Computed values

GGA-PBEsol gives the (-111) twin boundary in monoclinic HfO2 with La substituted on a Hf site (charge -1, one solute atom per 1.32 nm²) (remark: not checked against measurements; no finite-size charge correction; the two grains differ in potential) a ΔE_seg for the lowest-energy segregation site, bulk HfO2 substitutional reference (negative = attractive) of -1.11 eV.